Simulation summary

| crystal | space group | case | functional | remark | result |
|---|---|---|---|---|---|
| ZrSi2 | Cmcm | - | r2SCAN + spin-orbit coupling | not checked against measurements | G/A (ballistic) across (111) 0.340 ×10¹⁵ S/m²; orientation-averaged ballistic conductance per unit area 0.310 ×10¹⁵ S/m² |
| w-GaN:Sc with Sc at 33.3% of cation sites | - | (0001) film, +2% biaxial strain, one Ga₃₂Sc₁₆N₄₈ SQS, lowest-barrier unconstrained switching path found, 48 f.u. | DFT (LDA) | not checked against measurements | ferroelectric switching barrier 74.4 meV per formula unit |
| cyclo[CH(SiH3)CHCHCHCH] adsorbed on Sc/Si-terminated ScSi(010) (axes c < a < b) | - | - | RPBE//rev-vdW-DF2 | the same calculation in rev-vdW-DF2 missed its lab check on binding energies; the program warned about an electronic state | harmonic Gibbs free energy of adsorption at 10 Pa and 200 °C 0.45 eV; harmonic Gibbs free energy of adsorption at 10 Pa and 300 °C 0.74 eV; harmonic Gibbs free energy of adsorption at 10 Pa and 400 °C 1.02 eV |
| low-density a-InGaZnO₄ (ρ = 5.24 g/cm³) | - | O atom (neighbours Ga at 1.79 Å (which has 4 O), Zn at 2.08 Å (4 O), In at 2.21 Å (6 O), In at 2.28 Å (5 O); 2.61 Å from the defect) at interstitial H (charge -1; as H on metal; nearest metals In at 1.8 Å, Zn at 2.0 Å, Zn at 2.4 Å, Zn at 2.5 Å and In at 3.2 Å) | HSE06 on r2SCAN geometries | such values missed their lab check; a learned potential made the glass; usually not the lowest form at this charge | nuclear quadrupole coupling constant C_Q of ¹⁷O -4.05 MHz; η_Q 0.26 |